DFT results

| formula | symmetry | theory | result |
|---|---|---|---|
| intermetallic Ca2Au4ZnSn3 | P-4m2, #115 | r2SCAN meta-GGA | Bader partial charge averaged over Ca sites 1.47 e; Bader partial charge averaged over Au sites -1.05 e; Bader partial charge averaged over Zn sites 0.34 e; Bader partial charge averaged over Sn sites 0.30 e |
| K(H2)(SH) | Pmc21, #26 | r2SCAN+rVV10 | Bader partial charge averaged over K sites 0.84 e; Bader partial charge averaged over H sites -0.03 e; Bader partial charge averaged over S sites -0.76 e |
| Y2Ir3PtGe4 (yttrium iridium platinum germanide) | P-4m2, #115 | r2SCAN meta-GGA | Bader partial charge averaged over Y sites 1.82 e; Bader partial charge averaged over Ir sites -1.30 e; Bader partial charge averaged over Pt sites -0.89 e; Bader partial charge averaged over Ge sites 0.29 e |
| intermetallic Y2PtGa | P4/mmm, #123 | r2SCAN meta-GGA | Bader partial charge averaged over Y sites 1.65 e; Bader partial charge averaged over Pt sites -2.03 e; Bader partial charge averaged over Ga sites -1.26 e |
| Y2Pt5Cu2Zn | P4/mbm | r2SCAN meta-GGA | Bader partial charge averaged over Y sites 1.84 e; Bader partial charge averaged over Pt sites -0.85 e; Bader partial charge averaged over Cu sites 0.04 e; Bader partial charge averaged over Zn sites 0.51 e |
| ScHfB4 | P6/mmm | r2SCAN meta-GGA | Bader partial charge averaged over Sc sites 1.56 e; Bader partial charge averaged over Hf sites 1.73 e; Bader partial charge averaged over B sites -0.82 e |
| intermetallic Ca2Pd3Ga2 | C2/m, #12 | r2SCAN meta-GGA | Bader partial charge averaged over Ca sites 1.38 e; Bader partial charge averaged over Pd sites -0.90 e; Bader partial charge averaged over Ga sites -0.03 e |
| Ca4NTe2 | I4/mmm, #139 | r2SCAN+rVV10 | Bader partial charge averaged over Ca sites 1.36 e; Bader partial charge averaged over N sites -2.03 e; Bader partial charge averaged over Te sites -1.70 e |
| Ca2Pd2Sb (calcium palladium antimonide) | C2/c, #15 | r2SCAN meta-GGA | Bader partial charge averaged over Ca sites 1.38 e; Bader partial charge averaged over Pd sites -1.01 e; Bader partial charge averaged over Sb sites -0.74 e |
| C2H5N9Te | P21/c | r2SCAN+rVV10 | Bader partial charge averaged over C sites -0.17 e; Bader partial charge averaged over H sites 0.06 e; Bader partial charge averaged over N sites -0.20 e; Bader partial charge averaged over Te sites 1.80 e |
| PbLaCoSbO6 | Pc, #7 | r2SCAN+U | Bader partial charge averaged over Pb sites 1.41 e; Bader partial charge averaged over La sites 2.19 e; Bader partial charge averaged over Co sites 1.44 e; Bader partial charge averaged over Sb sites 3.02 e; Bader partial charge averaged over O sites -1.34 e |
| intermetallic MoNi12Zn3 | P4/mmm, #123 | r2SCAN meta-GGA | Bader partial charge averaged over Mo sites 0.80 e; Bader partial charge averaged over Ni sites -0.14 e; Bader partial charge averaged over Zn sites 0.31 e |
| Rb2CdCr2O8·2H2O | P-1, #2 | r2SCAN meta-GGA | Bader partial charge averaged over Rb sites 0.90 e; Bader partial charge averaged over Cd sites 1.44 e; Bader partial charge averaged over Cr sites 2.19 e; Bader partial charge averaged over O sites -1.01 e; Bader partial charge averaged over H sites 0.63 e |
| RhPd3Ge2 (rhodium palladium germanide) | Pmc21, #26 | r2SCAN meta-GGA | Bader partial charge averaged over Rh sites -0.21 e; Bader partial charge averaged over Pd sites -0.25 e; Bader partial charge averaged over Ge sites 0.48 e |
| intermetallic ScMn6Fe6 | Immm, #71 | r2SCAN meta-GGA | Bader partial charge averaged over Sc sites 1.58 e; Bader partial charge averaged over Mn sites 0.16 e; Bader partial charge averaged over Fe sites -0.42 e |
| CaLaGe2 | Amm2 | r2SCAN meta-GGA | Bader partial charge averaged over Ca sites 1.33 e; Bader partial charge averaged over La sites 1.28 e; Bader partial charge averaged over Ge sites -1.31 e |